First-principles data

Compound; Case; Functional; Remark; Energy of the heaped or upright form relative to the flat-lying form [eV]
ZrN(100)-supported Sn_5 cluster (bare support); non-reacted adsorption configuration; PBEsol; the same calculation in r2SCAN+rVV10 missed its lab check; 0.37
Fe_4 adsorbed on pristine CoSi₂(111) with an outermost Si-Co-Si trilayer; non-reacted adsorption configuration; r2SCAN+rVV10; "this method missed its lab check; its magnetic state differs between methods; the flat form isn't level"; 3.17
GaAs(110)-supported Mg_6 cluster (bare support); non-reacted adsorption configuration; PBEsol; "the same calculation in r2SCAN+rVV10 missed its lab check; the flat form isn't level"; 0.60
Nb_4 cluster on the clean Ti-terminated TiN(111) surface; non-reacted adsorption configuration; r2SCAN+rVV10; "this method missed its lab check; the slab's magnetism may be an artefact"; 1.46
a 4-atom Pt cluster on monolayer MoTe2; unreacted with the surface; PBEsol; the same calculation in r2SCAN+rVV10 missed its lab check; -0.70